Computed values

compound & space group & system & method & remark & result \\
\hline
Mg2Zn6S5Se3 & P3m1 & Ga substituting for Zn (site 3 of 6), 1 in 18 & DD-r2SCANH & doubtful & net spin moment of the cell 0.500 μB; largest spin moment on one atom 0.163 μB \\
FrTlCl3 & R-3 & In_{Tl} center (site 1 of 2), substituted fraction x = 1/6 & PBEsol & - & lattice constant a 7.898 Å; lattice constant c 18.68 Å; mean distance from the doped site to its 6 nearest neighbours 2.527 Å; change in volume per atom -0.325 % \\